Simulation summary

r²SCAN+rVV10 run on AgBrF5 (space group P-1) finished: me* (DOS) = 7.7 m_e, conduction-band effective DOS at 300 K = 5.4e+20 cm^-3, energy separation to the next conduction band of the same spin = 0.02 eV, hole mass = 1.9 m_e, valence band DOS mass = 7.2 m_e, effective density of states at the valence band edge at 300 K = 4.9e+20 cm^-3
DFT-r2SCAN run on CuHfF6 (space group Fm-3m) finished: me* (DOS) = 2.3 m_e, conduction-band effective DOS at 300 K = 9e+19 cm^-3, energy separation to the next conduction band of the same spin = 4.27 eV, energy distance to the bottom of the conduction band of opposite spin = 4.22 eV, hole mass = 2.2 m_e, valence band DOS mass = 6.2 m_e
r²SCAN+U run on BaMo₂(P₂O₇)₂ (space group C2/c) finished: me* (DOS) = 3.0 m_e, conduction-band effective DOS at 300 K = 1.3e+20 cm^-3, energy separation to the next conduction band of the same spin = 0.02 eV, energy distance to the bottom of the conduction band of opposite spin = 0.02 eV, hole mass = 7.9 m_e, valence band DOS mass = 6.6 m_e
DFT-r2SCAN run on Rb₂CrF₈ (space group C2/m) finished: me* (DOS) = 19 m_e, conduction-band effective DOS at 300 K = 2.1e+21 cm^-3, energy separation to the next conduction band of the same spin = 0.00 eV, hole mass = 31 m_e, valence band DOS mass = 15 m_e, effective density of states at the valence band edge at 300 K = 1.4e+21 cm^-3
DFT-r2SCAN run on TlRaIO₆ (space group P312) finished: me* (DOS) = 0.44 m_e, conduction-band effective DOS at 300 K = 7.3e+18 cm^-3, splitting between the lowest and second-lowest conduction bands = 2.46 eV, hole mass = 8.7 m_e, valence band DOS mass = 22 m_e, effective density of states at the valence band edge at 300 K = 2.5e+21 cm^-3
DFT-r2SCAN run on La₆Ga₁₁TaO₂₈ (space group C2) finished: me* (DOS) = 0.52 m_e, conduction-band effective DOS at 300 K = 9.4e+18 cm^-3, splitting between the lowest and second-lowest conduction bands = 0.51 eV, hole mass = 11 m_e, valence band DOS mass = 10 m_e, effective density of states at the valence band edge at 300 K = 8.3e+20 cm^-3
DFT-r2SCAN run on NaCaLaH₆ (space group P3) finished: me* (DOS) = 2.6 m_e, conduction-band effective DOS at 300 K = 1e+20 cm^-3, splitting between the lowest and second-lowest conduction bands = 0.46 eV, hole mass = 2.1 m_e, valence band DOS mass = 6.2 m_e, effective density of states at the valence band edge at 300 K = 3.9e+20 cm^-3
r²SCAN+rVV10 run on CuAuGa₂Te₄ (space group I-4) finished: me* (DOS) = 0.044 m_e, conduction-band effective DOS at 300 K = 2.3e+17 cm^-3, splitting between the lowest and second-lowest conduction bands = 1.19 eV, hole mass = 0.44 m_e, valence band DOS mass = 0.92 m_e, effective density of states at the valence band edge at 300 K = 2.2e+19 cm^-3
r²SCAN+U run on Cr₁₄MoO₂₄ (space group P-1) finished: me* (DOS) = 16 m_e, conduction-band effective DOS at 300 K = 1.6e+21 cm^-3, energy separation to the next conduction band of the same spin = 0.08 eV, hole mass = 5.9 m_e, valence band DOS mass = 4.5 m_e, effective density of states at the valence band edge at 300 K = 2.4e+20 cm^-3
DFT-r2SCAN run on Nd(SH)2Cl (space group P21/m) finished: me* (DOS) = 0.71 m_e, conduction-band effective DOS at 300 K = 1.5e+19 cm^-3, splitting between the lowest and second-lowest conduction bands = 0.40 eV, hole mass = 1.1 m_e, valence band DOS mass = 1.2 m_e, effective density of states at the valence band edge at 300 K = 3.3e+19 cm^-3
r²SCAN+rVV10 run on CuH10C10P2O2I (space group C2) finished: me* (DOS) = 5.3 m_e, conduction-band effective DOS at 300 K = 3e+20 cm^-3, splitting between the lowest and second-lowest conduction bands = 0.18 eV, hole mass = 1.6 m_e, valence band DOS mass = 3.9 m_e, effective density of states at the valence band edge at 300 K = 1.9e+20 cm^-3
r²SCAN+U run on Cu₃ZnMn₄O₁₂ (space group Im-3) finished: me* (DOS) = 1.4 m_e, conduction-band effective DOS at 300 K = 4e+19 cm^-3, energy separation to the next conduction band of the same spin = 0.00 eV, energy distance to the bottom of the conduction band of opposite spin = 1.29 eV, hole mass = 1.2 m_e, valence band DOS mass = 1.4 m_e
r²SCAN+U run on La₃Co₂O₉ (space group Cc) finished: me* (DOS) = 22 m_e, conduction-band effective DOS at 300 K = 2.6e+21 cm^-3, energy separation to the next conduction band of the same spin = 0.00 eV, hole mass = 23 m_e, valence band DOS mass = 11 m_e, effective density of states at the valence band edge at 300 K = 9.1e+20 cm^-3
DFT-r2SCAN run on YCuSnS₃ (space group Cmcm) finished: me* (DOS) = 2.7 m_e, conduction-band effective DOS at 300 K = 1.1e+20 cm^-3, splitting between the lowest and second-lowest conduction bands = 0.19 eV, hole mass = 0.97 m_e, valence band DOS mass = 0.97 m_e, effective density of states at the valence band edge at 300 K = 2.4e+19 cm^-3
DFT-r2SCAN run on Mg4SnGe (space group R-3m) finished: me* (DOS) = 0.60 m_e, conduction-band effective DOS at 300 K = 1.2e+19 cm^-3, splitting between the lowest and second-lowest conduction bands = 0.18 eV, hole mass = 0.30 m_e, valence band DOS mass = 0.89 m_e, effective density of states at the valence band edge at 300 K = 2.1e+19 cm^-3
r²SCAN+rVV10 run on guanidinium hexafluorosilicate (SiC₂N₆H₁₂F₆) (space group C2/m) finished: me* (DOS) = 0.99 m_e, conduction-band effective DOS at 300 K = 2.5e+19 cm^-3, splitting between the lowest and second-lowest conduction bands = 0.32 eV, hole mass = 2.3 m_e, valence band DOS mass = 4.6 m_e, effective density of states at the valence band edge at 300 K = 2.5e+20 cm^-3